First-principles data

wurtzite GaN, substitutional Fe on the Ga site next to substitutional Sc on the Ga site / hybrid DFT (HSE06) / net spin moment (charge +1) 4 μB / net spin moment (charge 0) 5 μB / net spin moment (charge -1) 4 μB
monoclinic HfZrO4 in Pc, substitutional Ga on the Hf site next to substitutional Si on the Hf site, an ordered alloy / hybrid DFT (HSE06) (remark: the host may rearrange around Ga_Hf–Si_Hf(+1)) / net spin moment (charge +1) 2 μB